crystal; space group; method; remark; ΔH_mix relative to ScAgCr2O8 (I-4m2) and ScAgW2O8 (I-4m2) [meV/atom]
tetragonal Sc2Ag2Cr3WO16; P-4m2; r2SCAN+rVV10; doubtful: it includes the strain energy of another functional's geometry; -18.35